compound; symmetry; case; theory; result
ScPdLiAl; I-4m2; -; BEEF-vdW; "c44 59.97 GPa; VRH Poisson's ratio 0.288; polycrystalline longitudinal elastic wave velocity vl 5.568 km/s; isotropic aggregate VS 3.040 km/s; θD^el 397.9 K"
CdSn3Se4; R-3m; R3m order with 25% unlike pairs; MACE-MPA-0 (machine-learned potential); "c44 22.71 GPa; maximum zone-centre vibrational frequency of the computational cell 152.0 cm⁻¹; E − E(R-3m ordering) 0.189 meV per atom; VRH Poisson's ratio 0.346; polycrystalline longitudinal elastic wave velocity vl 3.426 km/s; isotropic aggregate VS 1.661 km/s"
Hf5CrCo4; P4/mmm; -; PET-OMat-S (machine-learned potential); "c44 57.84 GPa; VRH Poisson's ratio 0.315; polycrystalline longitudinal elastic wave velocity vl 4.238 km/s; isotropic aggregate VS 2.204 km/s; θD^el 292.1 K"
LiSmAu2P2; P-3m1; -; PET-OMat-S (machine-learned potential); "c44 6.92 GPa; VRH Poisson's ratio 0.357"
Cr2Fe5Ni; I4/mmm; -; MEAM (force field); "c44 75.20 GPa; VRH Poisson's ratio 0.379; polycrystalline longitudinal elastic wave velocity vl 5.612 km/s; isotropic aggregate VS 2.479 km/s; θD^el 366.7 K"
ordered Cd0.6Hg0.4S0.8Se0.2; I-4m2; -; Stillinger-Weber (force field); "c44 35.79 GPa; VRH Poisson's ratio 0.275; polycrystalline longitudinal elastic wave velocity vl 4.093 km/s; isotropic aggregate VS 2.280 km/s; θD^el 256.7 K"
ordered Hg0.375Zn0.625S0.75Se0.25; P3m1; -; Stillinger-Weber (force field); "c44 24.46 GPa; VRH Poisson's ratio 0.349; polycrystalline longitudinal elastic wave velocity vl 4.379 km/s; isotropic aggregate VS 2.111 km/s; θD^el 250.8 K"
ordered Sr3Si0.5Ge0.5O; P4/mmm; -; SevenNet-l3i5 (machine-learned potential); "c44 21.43 GPa; VRH Poisson's ratio 0.249; polycrystalline longitudinal elastic wave velocity vl 4.093 km/s; isotropic aggregate VS 2.365 km/s; θD^el 263.0 K"